Pt1 Rh1 Sc1 Y1(110) slab (P4mm, #99), 4.7 Å thin film by r2SCAN -> work function φ 3.35 eV
Nb2 S8 Ta1 W1 (Pmm2, #25) by r2SCAN+D3(BJ) -> electronic density of states near the Fermi level (within about 0.4 eV) 0.502 states/eV per atom
InAl5As6 (C2) by EV93 -> calculated E_gap 1.91 eV
In2Te3 (P1), sheet, 3 layers by rVV10 (remark: doubtful) -> E_vac − E_VBM 5.34 eV
Al2 In2 S1 Se3 (Pm, #6) by PET-MAD-S 1.6+D3(BJ) (machine-learned potential) -> average volume per atom 26.0 Å3/atom
Mo2 S5 Se3 Sn2 (Cm, #8), ultrathin sheet, layer count 2 by r2SCAN+D3(BJ)-ATM -> energy of cleavage 0.30 J/m^2
Si3 Y5 (P63/mcm, #193), Si-site Sb (SbSi), 1 out of 12 by HSE12s -> electronic density of states near the Fermi level (within about 0.4 eV) 0.487 states/eV per atom
Al2 Sn4 Sr3(010) slab (C2/m, #12), 6.8 Å thin film by v2-sregTM -> electronic density of states near the Fermi level (within about 0.2 eV) 0.406 states/eV per atom
Ge3Si2C (P3m1), (11-20) surface, 7.3 Å film by HSE06 (remark: doubtful: it includes the strain energy of another functional's geometry) -> surface energy 0.63 J/m^2
Sc1 Te1 (P63/mmc, #194), Te-site Br (BrTe) (site 2 of 2), 1 out of 16 by PBEsol -> electronic density of states near the Fermi level (within about 0.4 eV) 0.675 states/eV per atom
Ir3 Pt1 (R-3m, #166) by HSE03 -> electronic density of states near the Fermi level (within about 0.2 eV) 0.820 states/eV per atom, average v_F 6.494 10⁵ m/s
Sc3Cu4Si4 (C2/m), Al substituting for Si (3-fold site), 1 in 12 by PBEsol -> substitution energy E_sub 1.19 eV
theta-Al2O3, Al-site Re (ReAl) (4-fold site), with 12.5% rhenium by r2SCAN+rVV10 (remark: doubtful) -> calculated largest gap near E_F 2.450 eV [expt.: undoped Al2O3 (θ, C2/m): band gap 7.4 eV]
O2 Ti5, (001) surface slab, roughly 8 Å in thickness, outermost Ti sites occupied by Hf by PBEsol -> mean NN distance 2.032 Å, thickness d from the bottommost to the topmost atom 7.037 Å, distance from a substituted site to the nearest host atom in the film 2.157 Å
Ni3 Pd2(10-11) slab (R-3m, #166), 9.0 Å thin film by r2SCAN+rVV10 (remark: doubtful: it includes the strain energy of another functional's geometry) -> surface energy 2.15 J/m^2
In2 Rh1 S4 (Imma, #74) by PBEsol -> electronic density of states near the Fermi level (within about 0.4 eV) 0.246 states/eV per atom
Ca2 Pd1 Pt3 Zn4 (P-4m2, #115), Zn-site Cd (CdZn) (site 2 of 3), 1 out of 16 by r2SCAN -> substitution energy E_sub 0.50 eV
Ir1 Rh1 Si1 Zn1(110) slab (F-43m, #216), 4.2 Å thin film by HSEsol -> work function φ 4.95 eV
Y4SbBi3 (P2/c), Te substituting for Bi (site 3 of 3), 16.7% Te by HSE12s -> electronic density of states near the Fermi level (within about 0.4 eV) 0.175 states/eV per atom
Cu7 Pd3(100) slab (C2/m, #12), 19.3 Å thin film by BEEF-vdW -> electronic density of states near the Fermi level (within about 0.2 eV) 0.291 states/eV per atom
B5P2As2Sb (R3m), neutral As vacancy (site 2 of 2), 30-atom cell, from the pure elements by PBEsol -> formation energy 5.58 eV
tetragonal SiS2, Si-site Cu (CuSi), 1 out of 8 by BLYP -> total spin moment per cell 0.998 μ_B, largest atomic spin magnetic moment 0.144 μ_B
Cd3 Mg2 Se3 Te2 (Cm, #8), neutral Te antisite on the Se site (TeSe) (site 3 of 3), 30-atom supercell, referenced to the pure elements by PBEsol -> formation energy 0.49 eV
Ge1 Ir1 Zn2, (0001) surface slab, roughly 8 angstroms thick, using the ordered phase's crystallographic axes, outermost zinc atoms replaced by copper by TASK -> electronic density of states near the Fermi level (within about 0.2 eV) 0.425 states/eV per atom
LaCu5 (F-43m) by SCAN+rVV10 -> electronic density of states near the Fermi level (within about 0.4 eV) 0.457 states/eV per atom
Sn3Si5 (P-4m2), neutral Si-on-Sn antisite (site 1 of 2), 32-atom cell, Sn-rich by HSE06 (remark: doubtful: it includes the strain energy of another functional's geometry) -> formation energy -0.42 eV
BaIrGa2 (P63/mmc), Zn substituting for Ga, 1 in 16 by optB88-vdW -> electronic density of states near the Fermi level (within about 0.4 eV) 0.698 states/eV per atom
N2 O1 Si2 (Cmc21, #36), Si-site Ir (IrSi), 1 out of 24 by HSE06 -> substitution energy E_sub 8.37 eV
Y3MnAl3Si2 (P-62m), (10-10) surface, 5.9 Å film by PBEsol (remark: not the ground state) -> mean NN distance 2.688 Å, film thickness t from the outermost nuclear positions 4.809 Å, separation of the closest pair of atoms 2.600 Å
Al8 C3 N4 (R-3m, #166), Al-site Ag (AgAl) (next to 3 C), 1 out of 24 by LDA (remark: doubtful: it includes the strain energy of another functional's geometry) -> substitution energy E_sub 5.40 eV
Si5C (Cmc21), Ge substituting for C, 1 in 6 by r2SCAN -> substitution energy E_sub -1.12 eV
Cu2Sb2Se5 (C2/m) by r2SCAN+D3(BJ) -> average volume per atom 24.4 Å3/atom